| formula | space group | case | theory | result |
|---|---|---|---|---|
| PbIn₂O₄ | Fd3̄m | constrained to the CaIn₂O₄ lattice | PBEsol | shear modulus (Hill average) 20.02 GPa; Young's modulus (Hill average) 57.80 GPa; elastic constant C11 192.5 GPa; elastic constant C12 158.7 GPa; elastic constant C44 22.39 GPa |
| Ta₂MoAl₈Ni | P3m1 | - | EAM (force field) | shear modulus (Hill average) 31.58 GPa; Young's modulus (Hill average) 86.32 GPa; elastic constant C11 146.1 GPa; elastic constant C12 81.75 GPa; elastic constant C13 88.14 GPa; elastic constant C33 164.9 GPa |